Crystal & Space group & System & Method & Calculated energy band gap [eV] \\
\hline
trigonal S4Sn2Te2Zr & P-3m1, No. 164 & [11-20] axis strained uniaxially by -0.75% & HSE06 hybrid DFT & 0.0 \\
monoclinic C2H7NS & Cc, No. 9 & - & HSE06 hybrid DFT & 4.9 \\